| formula | space group | case | theory | remark | result |
|---|---|---|---|---|---|
| Pt₃VSe₈ | No. 164 | under uniaxial strain of -1% in the [11̄00] direction | PBE+D3(BJ) | - | DOS within ~0.4 eV of E_F 0.382 states/eV per atom; spin polarization P close to the Fermi level 42.50 %; maximum spin magnetic moment on a single atom 1.570 μB; E_strain 0.713 meV per atom; σ_uniaxial (tensile > 0) -1.026 GPa |
| YScAlN3 | I4mm | at 9 GPa | DFT (PBE) | - | theoretical bandgap energy 0.31 eV |
| W₃NbO₈ | No. 65 | +4.5% strain along the [001] axis, no transverse cell relaxation | DFT (PBEsol) | doubtful: the cells may differ in a second way, such as a distortion that only some of them made, so their differences needn't come from the stated change | DOS within ~0.4 eV of E_F 0.413 states/eV per atom; E_strain 55.90 meV per atom; σ_uniaxial (tensile > 0) 18.26 GPa |
| Ti₂SrBaO₆ | No. 123 | +2.4% isotropic strain within the (100) plane | PET-OMAD-S (machine-learned potential) | - | volume per atom 12.6 A^3/atom |
| AgTe₂Se | No. 139 | under uniaxial strain of -4.5% in the [001] direction | WC | - | volume per atom 25.0 A^3/atom |
| wurtzite CdSe | No. 186 | initial space group Cmc21 | SCAN | - | ΔE relative to the WZ phase 0.00 meV per atom |
| RuMoGeSi3 | P4mm | - | DFT (LDA) | - | theoretical bandgap energy 0.00 eV |
| SnSi₂O₆ | No. 5 | -2.4% (001) biaxial strain, out-of-plane dimension fixed | vdW-DF-cx | - | electron band mass 0.56 m0 |